When SbTe4Y in P4mm is calculated with optB86b-vdW, the volumetric mass density is 6.36 g/cm^3, the E_compound − E_competing phases is 44 meV per atom and the electronic DOS g(E_F) is 0.25 per eV per atom.
When Al3BeSc2 in P6_3/mmc is calculated with r²SCAN, the volumetric mass density is 2.97 g/cm^3, the E_compound − E_competing phases is 47 meV per atom, the cohesive energy E_c is 4.18 eV atom⁻¹ and the electronic DOS g(E_F) is 0.62 per eV per atom.
When AlC4NSi4 in Pmc2_1 is calculated with r2SCAN+rVV10, the volumetric mass density is 3.24 g/cm^3, the E_compound − E_competing phases is 17 meV per atom and the cohesive energy E_c is 6.44 eV atom⁻¹.
We ran r²SCAN on CsIr4O24Rb3Ta4 in C2 and found that its volumetric mass density is 6.85 g/cm^3, its E_compound − E_competing phases is 15 meV per atom and its cohesive energy E_c is 5.56 eV atom⁻¹.
When GaLi2Zn in P-43m is calculated with r²SCAN, the volumetric mass density is 4.27 g/cm^3, the E_compound − E_competing phases is 43 meV per atom, the cohesive energy E_c is 2.15 eV atom⁻¹ and the electronic DOS g(E_F) is 0.25 per eV per atom.
We ran r2SCAN+U+rVV10 on Fe2KO8RbSi2 in P2_1 and found that its volumetric mass density is 3.36 g/cm^3 and its E_compound − E_competing phases is -1 meV per atom.
We ran r²SCAN on Ca2Al3Zr14N19 in P3m1 and found that its volumetric mass density is 6.16 g/cm^3, its E_compound − E_competing phases is 35 meV per atom, its cohesive energy E_c is 6.71 eV atom⁻¹ and its electronic DOS g(E_F) is 0.24 per eV per atom.
We ran r²SCAN on Ta7Ir6B8 in P6/m and found that its volumetric mass density is 16.67 g/cm^3, its E_compound − E_competing phases is 68 meV per atom, its cohesive energy E_c is 7.75 eV atom⁻¹ and its electronic DOS g(E_F) is 0.34 per eV per atom.